Simulation summary

With HSE06, we obtain for TlCd₂O₂(BO₃) (No. 10) a computed E_gap of 1.79 eV. Calculations on the (01-12) surface of Pd5ZnAl5 (P3m1) with r2SCAN yield an E_surf of 1.39 J m-2. Calculations on BaCaPt₄ (No. 216) with PBEsol yield a K0 of 134 GPa. Calculations on In₃AsSe₆ (No. 2) with r²SCAN+rVV10 yield a magnetic moment of 0.00 Bohr magnetons per atom. With r2SCAN, we obtain for InGa₃As₄ (No. 215) a calculated density of 5.37 g/cc, an energy above the convex hull of competing phases of 20 meV atom⁻¹ and a cohesive energy of the solid of 3.22 eV per atom. With r²SCAN+rVV10, we obtain for Li₂Mo₆Se₃S₃ (No. 147) a formation energy from the elements of -0.74 eV per atom. Calculations on Al₂S₃ (No. 12) with HSE06 yield a computed E_gap of 2.65 eV. In the lab, Al2S3 (wurtzite) shows a band gap of 4.1 eV (298 K). Calculations on Cu₃Nb₄O₁₂ (No. 204) with r2SCAN yield a G-modulus of 96 GPa and an elastic modulus of 251 GPa. With r2SCAN, we obtain for the (11-20) surface of BN (R3m) an ionization potential of 6.86 eV. With r2SCAN, we obtain for TlCu₂Se₂ (No. 139) a G-modulus of 18 GPa and an elastic modulus of 46 GPa. With a learned potential, on a structure that the potential relaxed and DFT didn't, we obtain for ScOI (P4/nmm) a MLIP-relaxed volume (no DFT relaxation) of 20.55 Å3/atom, a MLIP formation energy (MLIP-relaxed structure, no DFT relaxation) of -2.820 eV per atom and an energy relative to competing phases from a machine-learning potential, on a geometry optimized with the potential but not with DFT of 44 meV atom⁻¹. With r2SCAN, we obtain for the Mg₂₇Cd₈SiTe₃₆(211) surface (No. 115) (remark: may be polar) an E_surf of 0.55 J m-2. With PBEsol, we obtain for Mg₂₄Pt₁₆Zn₉ (No. 160) a calculated density of 8.60 g/cc, an energy above the convex hull of competing phases of 37 meV atom⁻¹ and a density of states at the Fermi level of 0.38 per eV per atom. Calculations on B₉C₃N₈ (No. 166) with r2SCAN yield a formation energy from the elements of -1.06 eV per atom. Calculations on Na₄MgWN₄ (No. 23) with HSE06 yield a computed E_gap of 2.93 eV. With r2SCAN, we obtain for CaScGaSiO₆ (No. 14) a volume per atom of 11.9 Å3/atom.